{"formula": "rearranged form of bare monoclinic HfO2(001)", "case": "recoil ejection of O from the surface, kick 25° from the outward normal at a random open azimuth to the O atom, which has 2 O-Hf bonds to the surface and is outermost, 1.06 nm² cell at 0 K, one trajectory after a recoil of 10.83 eV", "xc": "r²SCAN molecular dynamics", "restoring force F acting on the recoiling O atom at 5.72 fs [eV/Å]": 5.82, "restoring force F acting on the recoiling O atom at 11.59 fs [eV/Å]": 5.78, "restoring force F acting on the recoiling O atom at 20.64 fs [eV/Å]": 2.15, "restoring force F acting on the recoiling O atom at 31.98 fs [eV/Å]": 1.38, "restoring force F acting on the recoiling O atom at 45.75 fs [eV/Å]": 0.67, "restoring force F acting on the recoiling O atom at 64.02 fs [eV/Å]": 0.26}
{"formula": "amorphous In-Ga-Zn-O (In:Ga:Zn = 4:1:1)", "case": "In atom (bonded to 5 O; 3.89 Å from the defect) at an O vacancy (charge 0; the missing O was bonded to 1 In, 1 Ga and 2 Zn; nearest metals Ga at 1.6 Å, In at 1.7 Å, Zn at 2.4 Å, Zn at 2.5 Å and Zn at 3.5 Å)", "xc": "r2SCAN meta-GGA", "remark": "such values missed their lab check, which had only other elements; a learned potential made the glass; the sign means little, as η is near 1", "¹¹⁵In quadrupolar coupling constant C_Q [MHz]": -235, "EFG asymmetry parameter η": 0.97}
{"formula": "interstitial H in amorphous In-Ga-Zn oxide (In:Ga:Zn = 1:3:2)", "case": "mean over 5 sites with 1 In + 2 Zn around the hydroxyl's O, Fermi level at the conduction band minimum, against ½H2", "xc": "HSE06 hybrid DFT", "remark": "a learned potential made the glass; not checked against measurements", "formation energy of the defect in the +1 charge state [eV]": -0.40}
{"formula": "amorphous In-Ga-Zn-O (In:Ga:Zn = 5:1:6)", "case": "O atom (bonded to 2 In and 1 Zn; to 1 In and 3 Zn without the defect; 2.88 Å from the defect) at interstitial H (charge -1; as H on metal; nearest metals Zn at 1.6 Å, Zn at 1.7 Å, In at 2.7 Å, In at 3.4 Å and Ga at 3.6 Å)", "xc": "r2SCAN meta-GGA", "remark": "such values missed their lab check; a learned potential made the glass; usually not the lowest form at this charge; includes a lasting rearrangement of the glass", "C_Q(¹⁷O) [MHz]": 3.76, "EFG asymmetry parameter η": 0.87}
{"formula": "wurtzite Al0.75Sc0.25N with La on 8.33% of the cation sites", "case": "(0001) film at +2% biaxial strain, one quasi-random Al32Sc12La4N48 cell, lowest unconstrained path found for polarization reversal in 48 formula units", "xc": "HSE06 on r²SCAN+rVV10 geometries", "calculated E_g (at the transition state) [eV]": 3.53}
{"formula": "clean Si(001)-(2×1) with a subsurface Sn atom under the reaction site", "case": "reaction BH3(g) → BH2* + H* (dissociative adsorption) at the two atoms of one dimer (bare Si and bare Si), cell cross-section 2.36 nm² parallel to the surface", "xc": "r²SCAN+rVV10", "change in activation energy on including ZPE, with the adsorbed state as the initial state [eV]": -0.05, "zero-point vibrational energy (ZPVE) correction to the TS energy, relative to the separated reactants [eV]": 0.06, "ZPE(adsorbed state before reaction) − ZPE(separated reactants) [eV]": 0.10, "ZPE(product) − ZPE(separated reactants) [eV]": 0.07}
{"formula": "NiP3 (nickel triphosphide)", "sg": "Im-3", "case": "r2SCAN-optimized geometry", "xc": "PBEsol + Boltzmann transport with a constant mean free path", "remark": "not checked against measurements", "transverse ordinary magnetoresistance Δρ/ρ_0 (three-axis mean, B × mean free path = 100 T·nm) [%]": 3.3, "transverse ordinary magnetoresistance Δρ/ρ_0 (three-axis mean, B × mean free path = 1000 T·nm) [%]": 76, "orbital Δρ/ρ (B ∥ I, three-axis average, Bℓ = 100 T nm) [%]": 1.3, "orbital Δρ/ρ (B ∥ I, three-axis average, Bℓ = 1000 T nm) [%]": 25}
{"formula": "a (110) superlattice of rock-salt MgO and BeO", "case": "7 and 1 cation planes in turn, stress-free, space group Pm", "xc": "DFT (PBEsol)", "remark": "not checked against measurements", "calculated E_g [eV]": 4.61}
{"formula": "polar orthorhombic (Pca21) ZrO2 with Sc on 6.25% of the cation sites and compensating vacancies on 1.56% of the O sites", "case": "(001) film at +2% biaxial strain, one quasi-random Zr30Sc2O63 cell, uniform polarization reversal with the polar and spacer layers swapping roles", "xc": "HSE06 on r²SCAN+rVV10 geometries", "remark": "not checked against measurements; the path passes a structure below both polar states; may be too low, as this method's own top may lie elsewhere", "ferroelectric switching barrier [meV per formula unit]": 8.2}
{"formula": "4H-SiC", "sg": "P63mc", "case": "Bi on Si's site, 4H polytype, hexagonal (h) Si site, charge +1", "xc": "r2SCAN meta-GGA", "Bi–C distance to the 4 nearest C neighbors [angstrom]": 2.15, "longitudinal force constant Φ_L(Bi–C) for the 4 C atoms nearest to Bi [eV/Å²]": 13.1}
{"formula": "AlP (aluminum phosphide)", "sg": "F-43m", "case": "non-dissociated 60° dislocation, Burgers vector 1/2⟨110⟩, line along ⟨110⟩, glide plane (111), core structure: shuffle set, with a fivefold column, dipole array with cores 18 Å apart", "xc": "r2SCAN meta-GGA", "remark": "not checked against measurements", "E_core + E_el per unit length, mean of Al and P cores [eV/Å]": 1.294, "elastic energy prefactor Kb²/(4π) of the dislocation line [eV/Å]": 0.482, "ΔV/L, averaged over the Al and P cores [Å³/Å]": -2.2}
{"formula": "the gas-phase ligand exchange RhF6 + SiH2Cl2 → RhClF5 + SiH2ClF", "xc": "ωB97X-D3(BJ)", "molar reaction entropy Δ_rS at T = 298 K and p = 1 bar [J/(mol K)]": 33.2, "ZPE contribution to the enthalpy of reaction [kJ/mol]": -2.7}
{"formula": "4H-SiC (P63mc) doped with 3.8×10²⁰ cm⁻³ Al (0.781% of the Si sublattice)", "case": "neutral impurity under periodic boundary conditions, hexagonal-layer site surrounded by 4 C, site-symmetry group 3m, cell held at the undoped r2SCAN lattice, without spin-orbit coupling", "xc": "LAK on r²SCAN geometries", "remark": "not checked against measurements", "calculated E_C − E_V of the undoped host [eV]": 3.008}
{"formula": "CHNH2* → NH2* + CH* reaction on silicon-terminated MnP-type RhSi(011) (axes b < a < c)", "xc": "optB88-vdW//rev-vdW-DF2", "remark": "the same calculation in rev-vdW-DF2 missed its lab check", "E_a from the adsorbed reactant [eV]": 0.89}
{"formula": "one V adatom on free-standing monolayer 1H-MoS2 carrying a columnar O double substitution of S", "xc": "HSE06+rVV10 on r²SCAN+rVV10 geometries", "remark": "the same calculation in r2SCAN+rVV10 missed its lab check", "energy at the penetration transition state, referenced to the free atom [eV]": 0.55, "energy change from an adatom on the pristine sheet to the transition state for crossing the sheet [eV]": 2.56}
{"formula": "polar dissociation of an isolated RhF2(NH2) molecule to RhF(NH2)⁺ and F⁻ by electron impact", "xc": "ωB97M-V//ωB97X-D3(BJ)", "remark": "not checked against measurements; a ground state's spin is unsure", "thermodynamic energy threshold E_thr at 0 K [eV]": 9.24}